We ran revPBE+D3 on Be3Al2Si6O18 in P6/mcc and found that its formation enthalpy is -2.72 eV/atom. Experiment gives it a formation enthalpy of -9007 kJ/mol (beryl, 298 K).